DFT results

* Ba2NiO4(001) (I4/mmm), 12.9 Å thick: LDA density of states within about 0.2 eV of the Fermi level 1.094 states/eV per atom
* hexagonal titanium diboride, Pb-on-Ti substitution, 5.56% Pb-doped: r2SCAN density of states within about 0.4 eV of the Fermi level 0.168 states/eV per atom
* digallium pentatelluride (Ga2Te5) (I4/m), Pt-on-Ga substitution, site fraction 1/8: HSE06 (remark: doubtful: it includes the strain energy of another functional's geometry) substitution energy 1.87 eV
* AuAg4In7 (Amm2), neutral In vacancy (6-fold site), 24-atom cell, from the pure elements: PBEsol formation energy 0.87 eV
* SnO2 (P-3m1), sheet, 3 layers: optB88-vdW electron effective mass 0.28 m_e
* Sr2Ag (C2/m): HSE06 theoretical band gap 0.00 eV
* BiIn3Se6 (P21/m), (010) surface, 4.1 Å film: HSE06 theoretical band gap 2.30 eV
* Ag2GeTe3 (Cmc21), (010) surface, 7.6 Å film: r2SCAN ionization potential 5.30 eV
* V3C2 (Cmcm): PBEsol formation energy -0.60 eV/atom
* HfN2Ti (I4_1/amd), neutral Ti monovacancy, 32-site supercell, all Δμ = 0 relative to the elemental phases: r2SCAN formation energy 2.21 eV
* S2SeZn3 (I-4m2), In-on-Zn substitution (next to 4 S), site fraction 1/15: LDA theoretical widest gap near the Fermi level 1.180 eV, theoretical gap between filled and empty levels 0.000 eV
* Co3PdNi2 (P4/mmm), (110) surface, 7.1 Å film: HSE06 (remark: doubtful: the cells may be in different spin or electronic states, so their differences needn't come from the stated change) magnetic moment 1.37 μB/atom
* CdHgO3Zn (C2/m): r2SCAN electron effective mass 0.26 m_e
* CrLiSe2, (11-20)-oriented film, around 7 Å thick, {110} surface in the parent cubic setting, substitutional Na on the outermost Li sites: HSE06 magnetic moment 0.75 μB/atom
* ramsdellite titanium dioxide, Ce-on-Ti substitution, site fraction 1/8: r2SCAN substitution energy 0.35 eV
* AsRhS(001) (P2_13), 14.4 Å thick: sX-LDA ionization potential 5.53 eV
* AgBa4In (P4/mmm): r2SCAN+SOC density of states within about 0.2 eV of the Fermi level 1.143 states/eV per atom
* Co2Ge3O8 (C2/m), (110) surface, 14.7 Å film: HSE12s electron affinity 4.10 eV
* Ca4Ni4OF23 (P1): MS1 largest spin moment on one atom 0.774 μB
* Hf2ScZn9, (100)-oriented film, ~8 Å thick, indexed on the ordered crystal's axes, outermost Zn replaced by Ga: r2SCAN density of states within about 0.2 eV of the Fermi level 0.721 states/eV per atom
* CrB-type yttrium monosilicide (Cmcm), As-on-Si substitution, site fraction 1/16: HSE06 density of states within about 0.4 eV of the Fermi level 0.406 states/eV per atom
* LaN2(110) (Fm-3m), 4.1 Å thick: r2SCAN (remark: doubtful: the cells may differ in a second way, such as a distortion that only some of them made, so their differences needn't come from the stated change) work function 2.96 eV
* CaLa4Te5 (I4/mmm), neutral La on the Ca site, 50-site supercell, all Δμ = 0 relative to the elemental phases: MS-PBEl (remark: doubtful: it includes the strain energy of another functional's geometry) formation energy 0.09 eV
* BeZn2Hg2Te5 (Pm): PET-OMAD-S (machine-learned potential) bulk modulus 46 GPa
* In2S7Sn3 (P2_1/m), neutral S monovacancy (site 6 of 7), 48-site supercell, all Δμ = 0 relative to the elemental phases: r2SCAN formation energy 1.77 eV
* Bi3O2S4Sb (Cm): GW (G₀W₀@r2SCAN) theoretical band gap 1.96 eV
* Al3Cu (P-3m1), Si-on-Al substitution (site 3 of 7), 2.08% Si-doped: PBEsol density of states within about 0.4 eV of the Fermi level 0.366 states/eV per atom
* AlRh2Ta(110) (P4/mmm), 8.1 Å thick: LDA (remark: doubtful: it includes the strain energy of another functional's geometry) surface energy 2.89 J/m2
* Ni4Au2Si7 (C2/m), (001) surface, 14.9 Å film: r2SCAN+SOC work function 4.92 eV
* Sr2PtSn6 (P-3m1), (0001) surface, 12.0 Å film: HSE06 (remark: doubtful: the cells may differ in a second way, such as a distortion that only some of them made, so their differences needn't come from the stated change) density of states within about 0.2 eV of the Fermi level 0.472 states/eV per atom
* Cd3S2Te3Zn2(11-20) (R3m), 6.4 Å thick: GAM ionization potential 5.41 eV
* CrIr (P-6m2), (11-20) surface, 9.3 Å film: TM surface energy 3.64 J/m2